First-principles data

According to r2SCAN+rVV10 and r2SCAN, In3AsSe6 [P-1] has a strongest infrared line of 191 cm-1, a strongest infrared line's intensity of 294 km/mol, a total infrared intensity of 2542 km/mol and a highest polar longitudinal frequency of 256 cm-1.

According to r²SCAN, stannic pyrophosphate [#2] has a strongest infrared line of 984 cm-1, a strongest infrared line's intensity of 1931 km/mol, a total infrared intensity of 8225 km/mol and a highest polar longitudinal frequency of 1284 cm-1.

At the r²SCAN level, MgScInS$_{4}$ [#74] shows a strongest infrared line of 289 cm-1, a strongest infrared line's intensity of 796 km/mol, a total infrared intensity of 4125 km/mol and a highest polar longitudinal frequency of 404 cm-1.

According to r²SCAN, SrAsO$_{3}$ [#1] has a strongest infrared line of 694 cm-1, a strongest infrared line's intensity of 457 km/mol, a total infrared intensity of 2525 km/mol and a highest polar longitudinal frequency of 899 cm-1.

At the r²SCAN level, SrCa(CO3)2 [Pmc21] shows a strongest infrared line of 1372 cm-1, a strongest infrared line's intensity of 2464 km/mol, a total infrared intensity of 7116 km/mol and a highest polar longitudinal frequency of 1610 cm-1.

According to r²SCAN, MgZn$_{2}$WO$_{6}$ [#146] has a strongest infrared line of 381 cm-1, a strongest infrared line's intensity of 2504 km/mol, a total infrared intensity of 9750 km/mol and a highest polar longitudinal frequency of 847 cm-1.

At the r2SCAN+U and HSE06 level, rutile-type cobaltous fluoride shows a strongest infrared line of 411 cm-1, a strongest infrared line's intensity of 329 km/mol, a total infrared intensity of 672 km/mol and a highest polar longitudinal frequency of 533 cm-1.

At the r2SCAN+rVV10 and r2SCAN level, Th$_{3}$As$_{4}$ [#220] shows a strongest infrared line of 158 cm-1, a strongest infrared line's intensity of 2128 km/mol, a total infrared intensity of 3362 km/mol and a highest polar longitudinal frequency of 202 cm-1.

According to r2SCAN+U and HSE06, CoGeO3 [C2/c] has a strongest infrared line of 727 cm-1, a strongest infrared line's intensity of 556 km/mol, a total infrared intensity of 2849 km/mol and a highest polar longitudinal frequency of 861 cm-1.

According to r²SCAN, TiP$_{2}$S$_{6}$ [#43] has a strongest infrared line of 287 cm-1, a strongest infrared line's intensity of 966 km/mol, a total infrared intensity of 5004 km/mol and a highest polar longitudinal frequency of 618 cm-1.

At the r2SCAN+U+rVV10 and HSE06 level, Ba$_{2}$VSe$_{4}$ [#11] shows a strongest infrared line of 309 cm-1, a strongest infrared line's intensity of 441 km/mol, a total infrared intensity of 1450 km/mol and a highest polar longitudinal frequency of 379 cm-1.

According to r²SCAN, beta-PrZnPO [R-3m] has a strongest infrared line of 341 cm-1, a strongest infrared line's intensity of 969 km/mol, a total infrared intensity of 3311 km/mol and a highest polar longitudinal frequency of 525 cm-1.

According to r2SCAN+rVV10 and r2SCAN, Sr$_{4}$P$_{2}$Te [#227] has a strongest infrared line of 221 cm-1, a strongest infrared line's intensity of 1884 km/mol, a total infrared intensity of 2083 km/mol and a highest polar longitudinal frequency of 274 cm-1.

At the r2SCAN+rVV10 and r2SCAN level, GaAl$_{4}$Sb$_{5}$ [#44] shows a strongest infrared line of 317 cm-1, a strongest infrared line's intensity of 588 km/mol, a total infrared intensity of 1963 km/mol and a highest polar longitudinal frequency of 335 cm-1.

According to r2SCAN+rVV10 and r2SCAN, SnGe$_{3}$S$_{4}$ [#6] has a strongest infrared line of 201 cm-1, a strongest infrared line's intensity of 1407 km/mol, a total infrared intensity of 4665 km/mol and a highest polar longitudinal frequency of 334 cm-1.

According to r2SCAN+U and HSE06, BaMnV$_{2}$O$_{8}$ [#12] has a strongest infrared line of 684 cm-1, a strongest infrared line's intensity of 4770 km/mol, a total infrared intensity of 15462 km/mol and a highest polar longitudinal frequency of 984 cm-1.

According to r²SCAN, K$_{3}$MoO$_{3}$(PO$_{4}$) [#12] has a strongest infrared line of 837 cm-1, a strongest infrared line's intensity of 901 km/mol, a total infrared intensity of 5777 km/mol and a highest polar longitudinal frequency of 1184 cm-1.

According to r2SCAN+rVV10 and r2SCAN, zirconium(IV) selenide [#166] has a strongest infrared line of 110 cm-1, a strongest infrared line's intensity of 1747 km/mol, a total infrared intensity of 1803 km/mol and a highest polar longitudinal frequency of 263 cm-1.

At the r2SCAN+rVV10 and HSE06 level, BaN [#12] shows a strongest infrared line of 178 cm-1, a strongest infrared line's intensity of 630 km/mol, a total infrared intensity of 1720 km/mol and a highest polar longitudinal frequency of 433 cm-1.

According to r2SCAN+rVV10 and r2SCAN, Ba$_{2}$NBr [#166] has a strongest infrared line of 145 cm-1, a strongest infrared line's intensity of 2070 km/mol, a total infrared intensity of 2939 km/mol and a highest polar longitudinal frequency of 411 cm-1.

At the r2SCAN+U and HSE06 level, Mn$_{3}$SnO$_{8}$ [#186] shows a strongest infrared line of 469 cm-1, a strongest infrared line's intensity of 5870 km/mol, a total infrared intensity of 11538 km/mol and a highest polar longitudinal frequency of 782 cm-1.

According to r2SCAN+rVV10 and r2SCAN, C$_{3}$H$_{12}$Li$_{2}$N$_{6}$O$_{7}$S [#15] has a strongest infrared line of 3590 cm-1, a strongest infrared line's intensity of 1420 km/mol, a total infrared intensity of 19606 km/mol and a highest polar longitudinal frequency of 3608 cm-1.

According to r²SCAN, Sr$_{2}$AlO$_{3}$F [#129] has a strongest infrared line of 428 cm-1, a strongest infrared line's intensity of 1584 km/mol, a total infrared intensity of 3949 km/mol and a highest polar longitudinal frequency of 743 cm-1.

According to r2SCAN and HSE06, MnPt$_{2}$O$_{6}$ [#162] has a strongest infrared line of 581 cm-1, a strongest infrared line's intensity of 4724 km/mol, a total infrared intensity of 9468 km/mol and a highest polar longitudinal frequency of 685 cm-1.

According to r²SCAN, Na3MoO3N [Pmn21] has a strongest infrared line of 724 cm-1, a strongest infrared line's intensity of 814 km/mol, a total infrared intensity of 3324 km/mol and a highest polar longitudinal frequency of 1018 cm-1.

According to r2SCAN+U and HSE06, Li$_{2}$Fe(SO$_{4}$)$_{2}$ [#14] has a strongest infrared line of 1103 cm-1, a strongest infrared line's intensity of 1905 km/mol, a total infrared intensity of 7988 km/mol and a highest polar longitudinal frequency of 1249 cm-1.

At the r2SCAN+rVV10 and r2SCAN level, C$_{4}$H$_{9}$NaO$_{7}$ [#2] shows a strongest infrared line of 3438 cm-1, a strongest infrared line's intensity of 2079 km/mol, a total infrared intensity of 14685 km/mol and a highest polar longitudinal frequency of 3663 cm-1.

At the r²SCAN level, Sr$_{2}$BiIn$_{3}$O$_{8}$ [#160] shows a strongest infrared line of 374 cm-1, a strongest infrared line's intensity of 3219 km/mol, a total infrared intensity of 8937 km/mol and a highest polar longitudinal frequency of 595 cm-1.

At the r²SCAN level, CdZnS2 [Pmc21] shows a strongest infrared line of 243 cm-1, a strongest infrared line's intensity of 345 km/mol, a total infrared intensity of 1096 km/mol and a highest polar longitudinal frequency of 333 cm-1.

According to r²SCAN, Rb$_{2}$PaF$_{7}$ [#15] has a strongest infrared line of 412 cm-1, a strongest infrared line's intensity of 628 km/mol, a total infrared intensity of 2580 km/mol and a highest polar longitudinal frequency of 541 cm-1.

At the r2SCAN+rVV10 and r2SCAN level, PbF4 [I4/mmm] shows a strongest infrared line of 477 cm-1, a strongest infrared line's intensity of 720 km/mol, a total infrared intensity of 1230 km/mol and a highest polar longitudinal frequency of 635 cm-1.

At the r²SCAN level, CaZnO$_{2}$ [#62] shows a strongest infrared line of 282 cm-1, a strongest infrared line's intensity of 474 km/mol, a total infrared intensity of 2498 km/mol and a highest polar longitudinal frequency of 632 cm-1.